DFT results

1. K3Ce3NpS8 (R-3m): r2SCAN+rVV10 net moment 0.4 μB/atom